DFT results

At the r2SCAN+rVV10 level, SrIn2P4S12 (#3) shows a magnetic moment per atom of 0.00 Bohr magnetons per atom.

At the r2SCAN meta-GGA level, the (100) face of Be2GeSiN4 (#7) shows a γ_surf of 2.34 J m⁻².

At the r2SCAN meta-GGA level, the (110) face of IrTaAs (#62) shows an E_vac − E_F of 4.77 eV.

At the r2SCAN+rVV10 level, thorium ditelluride (#164) (element: Te) shows a formation energy of a surface Te vacancy of 4.07 eV.

According to r2SCAN meta-GGA, BaSrSiO4 (Pnma) has a bulk modulus B_0 of 87 GPa.

According to the study of adsorption in HSE06 (starting from r2SCAN's structures), the (001) face of SnPd2Ba4O8 (#71) (slab: large) has an adsorption energy E_ads of CO calculated with the HSE06 hybrid functional of -0.51 eV.

According to r2SCAN meta-GGA, Mo3Co2Si3 (Cmcm) has a bulk modulus B_0 of 242 GPa.

At the r2SCAN meta-GGA level, TlDy15O25 (#1) shows a ΔE_f of -3.60 eV/atom.

According to r2SCAN meta-GGA, the (100) face of Ga5GeBiAs3 (#8) has a γ_surf of 0.55 J m⁻².

At the r2SCAN+U level, Na2NiIrO6 (R3) shows a computed minimum direct band gap of 0.63 eV.

According to r2SCAN meta-GGA, Sc2CaS4 (#62) has a D_calc of 2.95 g/cm3, an energy above the convex hull of competing phases of -5 meV atom⁻¹ and a cohesion energy of 5.41 eV/atom.

According to HSE06+D3, Hg3B2F12 (#165) has a ΔE_f of -2.20 eV/atom.

According to r2SCAN meta-GGA, He in an interstitial position in Al8ZrC7 (#166) has an interstitial helium binding energy of -1.84 eV, a ΔV on adding one He atom of 3.2 Å^3 and a net cell magnetic moment change ΔM for one added He atom of 0.00 μ_B.

At the r2SCAN meta-GGA level, Sr10AgO2(PO4)6 (P-3) (remark: the magnetic order is undecided) shows a magnetic moment per atom of 0.02 Bohr magnetons per atom.

At the r2SCAN meta-GGA level, the (112) face of Al5Ti2Ge (#115) shows an E_vac − E_F of 4.20 eV.

At the r2SCAN meta-GGA level, the (0001) face of hexagonal tungsten disulfide shows a γ_surf of 0.04 J m⁻².